Simulation summary

Within MACE-MPA-0 (machine-learned potential), Bi₂InAlRb₂H₂ (Pm) is found to have a ΔH_mix relative to RbInBiH (P3m1) and RbAlBiH (P3m1) of 4.205 meV/atom.
Within HSE06, Bi₄In₃AlRb₄H₄ (P3m1) is found to have a ΔH_mix relative to RbInBiH (P3m1) and RbAlBiH (P3m1) of 1.060 meV/atom.
Within LAK, Bi₄InAl₃Rb₄H₄ (P3m1) (remark: doubtful: it includes the strain energy of another functional's geometry) is found to have a ΔH_mix relative to RbInBiH (P3m1) and RbAlBiH (P3m1) of 2.407 meV/atom.